Relaxed structures from a DFT study of these cases:
- a 2-atom W cluster on bare InP(110)
- a single W adatom on bare InP(110)
- a 3-atom W cluster on bare InP(110)

They can include metastable forms and reference structures, such as a clean host or a free molecule. Learned potentials proposed many of the starting structures, and made any amorphous part.

A slab (In30P30W), relaxed in r2SCAN+rVV10 with the first 24 atoms held:
61
Lattice="12.4857 0 0 0 11.7716 0 0 0 27.3" pbc="T T F"
P 2.081 1.657 2.001
P 6.243 1.657 2.001
P 10.405 1.657 2.001
P 2.081 7.543 2.001
P 6.243 7.543 2.001
P 10.405 7.543 2.001
In 0 0.414 2.651
In 4.162 0.414 2.651
In 8.324 0.414 2.651
In 0 6.3 2.651
In 4.162 6.3 2.651
In 8.324 6.3 2.651
In 2.081 2.927 4.232
In 6.243 2.927 4.232
In 10.405 2.927 4.232
In 2.081 8.813 4.232
In 6.243 8.813 4.232
In 10.405 8.813 4.232
P 0 4.406 4.312
P 4.162 4.406 4.312
P 8.324 4.406 4.312
P 0 10.292 4.312
P 4.162 10.292 4.312
P 8.324 10.292 4.312
In 0.002 0.019 6.387
In 4.147 0.006 6.393
In 8.33 0.042 6.36
P 2.082 1.512 6.392
P 6.227 1.492 6.37
In 4.146 5.885 6.389
In 8.344 5.904 6.393
In 12.474 5.855 6.426
P 2.072 7.382 6.401
P 6.232 7.367 6.374
P 10.427 7.39 6.372
P 10.419 1.585 6.471
P 8.329 10.19 8.337
W 10.388 2.906 8.434
P 8.513 4.271 8.395
In 2.018 2.948 8.534
In 6.281 2.995 8.451
P 12.276 4.29 8.518
P 4.135 4.398 8.477
In 2.105 8.82 8.549
In 6.23 8.765 8.525
In 10.44 8.768 8.54
P 0.024 10.286 8.452
P 4.193 10.324 8.494
In 8.285 0.258 9.994
In 4.199 0.465 10.143
In 4.16 6.304 10.13
In 12.474 6.278 10.114
In 0.161 0.359 10.18
In 8.329 6.176 10.27
P 10.393 1.613 10.393
P 6.362 1.695 10.712
P 6.244 7.533 10.749
P 2.163 1.733 10.817
P 2.073 7.528 10.764
P 10.408 7.541 10.765
In 8.653 3.468 11.429

A slab (In30P30W), relaxed in PBEsol with the first 24 atoms held:
61
Lattice="12.4857 0 0 0 11.7716 0 0 0 27.3" pbc="T T F"
P 2.081 1.657 2.001
P 6.243 1.657 2.001
P 10.405 1.657 2.001
P 2.081 7.543 2.001
P 6.243 7.543 2.001
P 10.405 7.543 2.001
In 0 0.414 2.651
In 4.162 0.414 2.651
In 8.324 0.414 2.651
In 0 6.3 2.651
In 4.162 6.3 2.651
In 8.324 6.3 2.651
In 2.081 2.927 4.232
In 6.243 2.927 4.232
In 10.405 2.927 4.232
In 2.081 8.813 4.232
In 6.243 8.813 4.232
In 10.405 8.813 4.232
P 0 4.406 4.312
P 4.162 4.406 4.312
P 8.324 4.406 4.312
P 0 10.292 4.312
P 4.162 10.292 4.312
P 8.324 10.292 4.312
In 8.314 0.047 6.346
In 0.02 0.025 6.373
In 4.147 0.015 6.381
P 2.086 1.521 6.387
P 6.224 1.5 6.365
In 4.147 5.892 6.378
In 8.34 5.922 6.385
In 12.468 5.864 6.418
P 2.072 7.378 6.388
P 6.227 7.376 6.366
P 10.427 7.397 6.364
P 10.419 1.565 6.468
P 8.331 10.193 8.317
W 10.393 2.868 8.43
In 6.297 3.022 8.428
P 8.558 4.262 8.369
P 0.04 10.274 8.422
In 2.007 2.978 8.511
P 12.24 4.276 8.498
P 4.139 4.399 8.456
In 2.117 8.812 8.532
In 6.229 8.776 8.511
In 10.446 8.779 8.523
P 4.193 10.325 8.472
In 8.281 0.301 9.928
In 12.472 6.295 10.045
In 0.208 0.387 10.091
In 4.205 0.487 10.09
In 4.163 6.316 10.083
In 8.338 6.212 10.187
P 10.422 1.593 10.384
P 6.364 1.716 10.685
P 2.074 7.521 10.74
P 6.246 7.536 10.723
P 10.414 7.55 10.741
P 2.182 1.757 10.789
In 8.599 3.48 11.298

A slab (In30P30W), relaxed in rev-vdW-DF2 with the first 24 atoms held:
61
Lattice="12.4857 0 0 0 11.7716 0 0 0 27.3" pbc="T T F"
P 2.081 1.657 2.001
P 6.243 1.657 2.001
P 10.405 1.657 2.001
P 2.081 7.543 2.001
P 6.243 7.543 2.001
P 10.405 7.543 2.001
In 0 0.414 2.651
In 4.162 0.414 2.651
In 8.324 0.414 2.651
In 0 6.3 2.651
In 4.162 6.3 2.651
In 8.324 6.3 2.651
In 2.081 2.927 4.232
In 6.243 2.927 4.232
In 10.405 2.927 4.232
In 2.081 8.813 4.232
In 6.243 8.813 4.232
In 10.405 8.813 4.232
P 0 4.406 4.312
P 4.162 4.406 4.312
P 8.324 4.406 4.312
P 0 10.292 4.312
P 4.162 10.292 4.312
P 8.324 10.292 4.312
In 0.005 0.01 6.425
In 4.146 0 6.425
In 8.329 0.043 6.39
P 2.082 1.523 6.422
P 6.224 1.508 6.405
In 4.143 5.87 6.423
In 8.349 5.881 6.43
In 12.478 5.856 6.449
P 2.075 7.391 6.429
P 6.233 7.363 6.401
P 10.424 7.396 6.403
P 10.427 1.603 6.504
P 8.322 10.182 8.375
W 10.393 2.924 8.473
In 6.253 2.957 8.549
P 8.498 4.247 8.48
P 4.114 4.4 8.544
P 0.019 10.297 8.512
P 4.185 10.321 8.543
In 2.007 2.898 8.618
P 12.274 4.306 8.57
In 6.22 8.743 8.578
In 2.094 8.807 8.607
In 10.444 8.755 8.601
In 8.238 0.237 10.08
In 4.153 6.302 10.237
In 12.475 6.274 10.245
In 4.163 0.419 10.274
In 0.125 0.303 10.367
P 10.356 1.635 10.418
In 8.324 6.17 10.407
P 6.324 1.696 10.85
P 2.145 1.748 10.948
P 2.073 7.569 10.881
P 6.237 7.574 10.857
P 10.405 7.579 10.877
In 8.638 3.457 11.673

A slab (In30P30W2), relaxed in r2SCAN+rVV10 with the first 24 atoms held:
62
Lattice="12.4857 0 0 0 11.7716 0 0 0 27.3" pbc="T T F"
P 2.081 1.657 2.001
P 6.243 1.657 2.001
P 10.405 1.657 2.001
P 2.081 7.543 2.001
P 6.243 7.543 2.001
P 10.405 7.543 2.001
In 0 0.414 2.651
In 4.162 0.414 2.651
In 8.324 0.414 2.651
In 0 6.3 2.651
In 4.162 6.3 2.651
In 8.324 6.3 2.651
In 2.081 2.927 4.232
In 6.243 2.927 4.232
In 10.405 2.927 4.232
In 2.081 8.813 4.232
In 6.243 8.813 4.232
In 10.405 8.813 4.232
P 0 4.406 4.312
P 4.162 4.406 4.312
P 8.324 4.406 4.312
P 0 10.292 4.312
P 4.162 10.292 4.312
P 8.324 10.292 4.312
In 4.156 6.04 6.31
In 8.37 11.691 6.274
In 4.135 0.017 6.407
P 2.061 1.532 6.394
P 6.266 1.492 6.405
In 8.362 5.907 6.4
In 12.433 5.915 6.43
P 2.039 7.449 6.401
P 6.295 7.451 6.409
P 10.38 7.48 6.437
In 12.46 11.742 6.415
P 10.414 1.579 6.58
In 6.123 3.24 8.33
P 8.584 4.235 8.38
P 12.305 4.313 8.446
P 4.102 4.635 8.419
In 2.062 3.082 8.492
In 6.342 8.934 8.544
P 4.195 10.352 8.512
W 8.293 1.39 8.591
In 2.067 8.896 8.573
In 10.382 8.942 8.626
P 0.013 10.375 8.55
P 8.353 10.58 8.621
W 10.377 2.662 8.72
In 12.476 0.913 9.693
In 4.151 0.61 10.035
In 12.444 6.297 10.028
In 4.185 6.492 10.152
In 8.329 6.019 10.342
P 6.529 1.634 10.35
P 9.928 1.265 10.59
P 10.36 7.5 10.734
P 6.349 7.584 10.717
P 2.138 1.857 10.757
P 2.018 7.556 10.761
In 8.046 11.147 11.368
In 8.384 3.306 11.503

A slab (In30P30W2), relaxed in PBEsol with the first 24 atoms held:
62
Lattice="12.4857 0 0 0 11.7716 0 0 0 27.3" pbc="T T F"
P 2.081 1.657 2.001
P 6.243 1.657 2.001
P 10.405 1.657 2.001
P 2.081 7.543 2.001
P 6.243 7.543 2.001
P 10.405 7.543 2.001
In 0 0.414 2.651
In 4.162 0.414 2.651
In 8.324 0.414 2.651
In 0 6.3 2.651
In 4.162 6.3 2.651
In 8.324 6.3 2.651
In 2.081 2.927 4.232
In 6.243 2.927 4.232
In 10.405 2.927 4.232
In 2.081 8.813 4.232
In 6.243 8.813 4.232
In 10.405 8.813 4.232
P 0 4.406 4.312
P 4.162 4.406 4.312
P 8.324 4.406 4.312
P 0 10.292 4.312
P 4.162 10.292 4.312
P 8.324 10.292 4.312
In 8.384 11.723 6.242
In 4.155 6.05 6.297
In 4.142 0.027 6.397
P 2.065 1.538 6.389
P 6.272 1.5 6.409
In 8.356 5.912 6.391
In 12.428 5.918 6.424
P 2.034 7.45 6.394
P 6.295 7.456 6.404
P 10.375 7.485 6.433
In 12.462 11.758 6.4
P 10.417 1.601 6.57
In 6.109 3.251 8.328
P 8.583 4.22 8.361
P 12.284 4.284 8.427
P 4.093 4.655 8.413
In 2.064 3.091 8.477
In 2.057 8.907 8.549
In 6.343 8.956 8.52
P 0.008 10.391 8.535
P 4.188 10.356 8.496
W 8.267 1.397 8.562
In 10.373 8.965 8.603
P 8.346 10.616 8.601
W 10.371 2.668 8.702
In 12.479 0.934 9.666
In 4.145 0.634 9.986
In 12.432 6.305 9.968
In 4.185 6.537 10.117
P 6.543 1.62 10.331
In 8.318 6.029 10.287
P 9.909 1.233 10.541
P 2.136 1.87 10.739
P 10.35 7.505 10.697
P 1.998 7.564 10.731
P 6.359 7.613 10.696
In 8.02 11.158 11.322
In 8.407 3.311 11.439

A slab (In30P30W2), relaxed in rev-vdW-DF2 with the first 24 atoms held:
62
Lattice="12.4857 0 0 0 11.7716 0 0 0 27.3" pbc="T T F"
P 2.081 1.657 2.001
P 6.243 1.657 2.001
P 10.405 1.657 2.001
P 2.081 7.543 2.001
P 6.243 7.543 2.001
P 10.405 7.543 2.001
In 0 0.414 2.651
In 4.162 0.414 2.651
In 8.324 0.414 2.651
In 0 6.3 2.651
In 4.162 6.3 2.651
In 8.324 6.3 2.651
In 2.081 2.927 4.232
In 6.243 2.927 4.232
In 10.405 2.927 4.232
In 2.081 8.813 4.232
In 6.243 8.813 4.232
In 10.405 8.813 4.232
P 0 4.406 4.312
P 4.162 4.406 4.312
P 8.324 4.406 4.312
P 0 10.292 4.312
P 4.162 10.292 4.312
P 8.324 10.292 4.312
In 4.158 6.032 6.336
In 8.37 11.713 6.29
In 4.13 0.016 6.431
P 2.059 1.547 6.424
P 6.255 1.506 6.437
In 8.363 5.892 6.437
P 2.037 7.451 6.425
P 6.298 7.454 6.434
In 12.464 11.739 6.442
In 12.434 5.902 6.465
P 10.38 7.484 6.463
P 10.421 1.597 6.627
In 6.102 3.223 8.415
P 8.58 4.226 8.456
P 12.281 4.294 8.499
P 4.092 4.664 8.489
In 2.065 3.075 8.556
In 2.065 8.869 8.624
In 6.329 8.927 8.586
P 0.02 10.374 8.597
P 4.182 10.354 8.554
W 8.269 1.359 8.674
In 10.383 8.935 8.67
P 8.347 10.585 8.659
W 10.361 2.653 8.79
In 12.482 0.91 9.784
In 4.144 0.592 10.134
In 12.436 6.281 10.118
In 4.179 6.508 10.272
In 8.325 6.041 10.412
P 6.544 1.61 10.454
P 9.903 1.219 10.651
P 10.359 7.538 10.835
P 6.353 7.638 10.824
P 2.139 1.886 10.872
P 1.998 7.588 10.876
In 8.054 11.035 11.485
In 8.386 3.305 11.676

A slab (In30P30W3, net moment 2 μB), relaxed in r2SCAN+rVV10 with the first 24 atoms held:
63
Lattice="12.4857 0 0 0 11.7716 0 0 0 27.3" pbc="T T F"
P 2.081 1.657 2.001
P 6.243 1.657 2.001
P 10.405 1.657 2.001
P 2.081 7.543 2.001
P 6.243 7.543 2.001
P 10.405 7.543 2.001
In 0 0.414 2.651
In 4.162 0.414 2.651
In 8.324 0.414 2.651
In 0 6.3 2.651
In 4.162 6.3 2.651
In 8.324 6.3 2.651
In 2.081 2.927 4.232
In 6.243 2.927 4.232
In 10.405 2.927 4.232
In 2.081 8.813 4.232
In 6.243 8.813 4.232
In 10.405 8.813 4.232
P 0 4.406 4.312
P 4.162 4.406 4.312
P 8.324 4.406 4.312
P 0 10.292 4.312
P 4.162 10.292 4.312
P 8.324 10.292 4.312
In 8.345 6.069 6.283
In 8.31 11.627 6.281
In 4.19 0.076 6.426
In 12.465 0.065 6.41
P 2.078 1.554 6.39
In 4.189 5.862 6.428
P 2.078 7.361 6.399
P 6.214 7.461 6.4
P 10.455 7.482 6.414
P 6.324 1.605 6.544
In 12.458 5.852 6.452
P 10.346 1.619 6.564
W 6.801 3.117 8.377
W 9.902 3.165 8.37
P 4.471 4.197 8.392
In 2.109 3.016 8.529
P 12.232 4.274 8.484
In 2.126 8.901 8.476
In 6.219 8.944 8.527
P 0.013 10.395 8.514
P 4.157 10.454 8.535
W 8.382 1.236 8.578
P 8.317 4.966 8.59
In 10.393 8.92 8.587
P 8.318 10.413 8.65
In 4.232 6.134 9.949
In 12.431 6.281 10.045
In 0.042 0.605 10.141
P 10.135 1.744 10.275
P 6.597 1.775 10.287
P 2.175 7.434 10.616
In 4.23 0.285 10.676
In 8.421 6.505 10.664
P 2.118 1.836 10.787
P 6.1 7.628 10.769
P 10.579 7.779 10.883
In 8.284 11.413 11.343
In 8.383 3.562 11.386
In 4.141 9.247 11.98

A slab (In30P30W3), relaxed in PBEsol with the first 24 atoms held:
63
Lattice="12.4857 0 0 0 11.7716 0 0 0 27.3" pbc="T T F"
P 2.081 1.657 2.001
P 6.243 1.657 2.001
P 10.405 1.657 2.001
P 2.081 7.543 2.001
P 6.243 7.543 2.001
P 10.405 7.543 2.001
In 0 0.414 2.651
In 4.162 0.414 2.651
In 8.324 0.414 2.651
In 0 6.3 2.651
In 4.162 6.3 2.651
In 8.324 6.3 2.651
In 2.081 2.927 4.232
In 6.243 2.927 4.232
In 10.405 2.927 4.232
In 2.081 8.813 4.232
In 6.243 8.813 4.232
In 10.405 8.813 4.232
P 0 4.406 4.312
P 4.162 4.406 4.312
P 8.324 4.406 4.312
P 0 10.292 4.312
P 4.162 10.292 4.312
P 8.324 10.292 4.312
In 8.354 6.036 6.292
In 8.341 11.636 6.266
In 4.189 0.095 6.406
In 12.445 0.079 6.402
P 2.07 1.563 6.387
In 4.208 5.874 6.417
In 12.438 5.875 6.431
P 2.079 7.348 6.375
P 6.236 7.462 6.397
P 10.438 7.494 6.417
P 6.345 1.627 6.551
P 10.334 1.669 6.583
W 6.812 3.152 8.377
W 9.826 3.22 8.373
P 4.481 4.173 8.363
P 12.164 4.276 8.443
In 2.106 8.897 8.423
W 8.364 1.266 8.537
In 2.065 3.043 8.507
In 6.24 8.969 8.499
P 0.021 10.413 8.505
P 4.151 10.453 8.511
In 10.396 8.959 8.568
P 8.276 5.04 8.661
P 8.323 10.46 8.662
In 4.25 6.138 9.875
In 12.383 6.303 9.977
In 0.008 0.598 10.177
P 10.116 1.778 10.242
P 6.585 1.771 10.255
In 4.197 0.428 10.545
In 8.416 6.642 10.636
P 2.182 7.412 10.562
P 2.08 1.883 10.77
P 6.051 7.672 10.752
P 10.604 7.85 10.882
In 8.371 3.626 11.301
In 8.35 11.55 11.342
In 4.035 9.373 11.581

A slab (In30P30W3), relaxed in rev-vdW-DF2 with the first 24 atoms held:
63
Lattice="12.4857 0 0 0 11.7716 0 0 0 27.3" pbc="T T F"
P 2.081 1.657 2.001
P 6.243 1.657 2.001
P 10.405 1.657 2.001
P 2.081 7.543 2.001
P 6.243 7.543 2.001
P 10.405 7.543 2.001
In 0 0.414 2.651
In 4.162 0.414 2.651
In 8.324 0.414 2.651
In 0 6.3 2.651
In 4.162 6.3 2.651
In 8.324 6.3 2.651
In 2.081 2.927 4.232
In 6.243 2.927 4.232
In 10.405 2.927 4.232
In 2.081 8.813 4.232
In 6.243 8.813 4.232
In 10.405 8.813 4.232
P 0 4.406 4.312
P 4.162 4.406 4.312
P 8.324 4.406 4.312
P 0 10.292 4.312
P 4.162 10.292 4.312
P 8.324 10.292 4.312
In 8.346 11.631 6.309
P 2.068 1.569 6.414
In 8.361 5.994 6.367
P 2.09 7.364 6.424
P 6.243 7.459 6.435
P 10.443 7.483 6.443
In 4.169 0.061 6.458
In 12.45 0.06 6.455
In 4.209 5.863 6.456
In 12.457 5.862 6.474
P 6.326 1.626 6.575
P 10.34 1.675 6.624
P 4.485 4.183 8.441
W 6.827 3.09 8.459
W 9.797 3.197 8.452
P 12.173 4.267 8.506
In 2.131 8.885 8.532
In 2.079 2.986 8.598
In 10.42 8.926 8.624
In 6.178 8.96 8.571
P 0.031 10.412 8.585
P 4.136 10.494 8.605
W 8.38 1.197 8.659
P 8.318 10.398 8.711
P 8.257 5.013 8.794
In 4.227 6.125 10.023
In 12.389 6.262 10.103
In 0.034 0.553 10.348
P 10.129 1.785 10.345
P 6.591 1.749 10.359
In 8.357 6.726 10.716
P 2.146 7.414 10.697
In 4.187 0.207 10.871
P 2.114 1.882 10.903
P 6.01 7.729 10.889
P 10.598 7.851 10.988
In 8.399 3.624 11.537
In 8.352 11.386 11.486
In 3.997 9.164 12.392
